Ba2ZrTiO6 in Pmm2, at 2 GPa
functional: GGA-PBE
conduction-band effective mass: 0.70 m0

lead titanium oxide in R3m
functional: HSE03
computed smallest valence-to-conduction band gap at the same k-point: 3.216 eV

sodium tetraselenoantimonate in I-43m, on the lattice of Na3SbS4
functional: revPBE
computed smallest valence-to-conduction band gap at the same k-point: 0.940 eV

Mg3ZnSe4 in P3m1, on the lattice of Cd3ZnSe4
functional: HSE
computed energy band gap: 2.8 eV

CsVS2O6 in Cc
functional: PBE+U
atomic volume: 18 A^3/atom

TaMoN2 in P-3m1
functional: GGA-PBE
computed energy band gap: 0.0 eV

luzonite AlGa3As4 in P-43m
functional: MACE-MPA-0 (machine-learned potential)
Vickers hardness H_V from an empirical formula: 5.081 GPa
longitudinal sound speed in the polycrystalline material: 4.912 km/s
isotropic aggregate V_S: 2.672 km/s
Debye temperature derived from elastic moduli: 309.4 K

MgZnO2 in Cm
functional: HSE
computed energy band gap: 3.5 eV
experiment: Mg0.5Zn0.5O (alloy): band gap = 4.5 eV (film, metastable solid solution)

TaVSe2S2, free-standing 2D crystal
functional: GGA-PBEsol
E_f: -0.9 eV atom⁻¹

Na4SSe in P4/mmm, -2% biaxial strain in the (001) plane
functional: r²SCAN+D3(BJ)
remark: without LO-TO splitting
highest optical phonon frequency at Γ: 256 cm⁻¹

HfNb6N7 in R-3m
functional: PET-OMat-S (machine-learned potential)
atomic volume: 11 A^3/atom

stannite copper zinc tin selenide, +1% biaxial strain in the (100) plane
functional: GGA-PBE
minimum optical phonon frequency ω_min at the Γ point (imaginary modes negative): 57.66 cm⁻¹